PbRu₂TiO₆ (R3, No. 146), substitutional Ga on the Pb site, 1 in 4 by HSE (remark: doubtful: it includes the strain energy of another functional's geometry) -> substitution energy -3.34 eV
RbKAuSb (P21/m), Ca substituting for Rb, 1 in 8 by r²SCAN+D3(BJ) (remark: doubtful) -> substitution energy 0.56 eV
NiZnAs (F4̄3m, No. 216), substitutional Co on the Ni site, 1 in 8 by r²SCAN -> substitution energy 0.71 eV
PtAlO₄ (I4₁md, No. 109), substitutional F on the O site (next to 2 Al and 1 Pt), 1 in 16 by GGA-PBEsol -> substitution energy -1.44 eV
potassium lanthanum sulfide (KLaS₂) (R3̄m, No. 166), substitutional Bi on the La site, 1 in 7 by r²SCAN -> substitution energy 5.07 eV
kesterite-type copper zinc germanium sulfide, substitutional W on the Zn site, 1 in 4 by r²SCAN -> substitution energy 3.30 eV
Ca₂CdAsSb (Cmc2₁, No. 36), substitutional Bi on the Cd site, 1 in 6 by MACE-MPA-0 (machine-learned potential) -> substitution energy 1.28 eV
Hf₆CN (P3̄1c, No. 163), substitutional Pb on the Hf site, 1 in 24 by r²SCAN+SOC (remark: doubtful: it includes the strain energy of another functional's geometry) -> substitution energy 2.03 eV
SrBiO₃ (C2/c, No. 15), substitutional As on the Bi site (site 2 of 2), 1 in 8 by SevenNet-l3i5 (machine-learned potential) -> substitution energy -0.90 eV
Ga₈Te₃S₅ (P1, No. 1), substitutional Br on the S site (site 4 of 5), 1 in 10 by PET-OMat-S+D3(BJ) (machine-learned potential) -> substitution energy 0.58 eV
Hf₄TaSe₁₀ (P1̄, No. 2), substitutional Ti on the Hf site (site 1 of 2), 1 in 8 by rVV10 -> substitution energy 0.61 eV
cinnabar-type mercury selenide, substitutional Ir on the Hg site, 1 in 12 by LDA -> substitution energy 1.29 eV
D019 trititanium aluminide, substitutional Y on the Ti site, 1 in 18 by r²SCAN -> substitution energy 1.40 eV
germanium nitride (Ge₃N₄) (I4₁/amd, No. 141), substitutional Bi on the Ge site (4-fold site), 1 in 12 by GGA-PBEsol -> substitution energy 3.71 eV
Sn3Ge5SeTe7 (P1), Ga substituting for Ge (site 5 of 5), 1 in 10 by MS1 (remark: doubtful: it includes the strain energy of another functional's geometry) -> substitution energy -0.25 eV
NaInTiF₆ (P312, No. 149), substitutional O on the F site, 1 in 18 by r²SCAN+rVV10 (remark: doubtful: it relaxed to a cell whose proportions differ from the given one's by over 8%) -> substitution energy 2.01 eV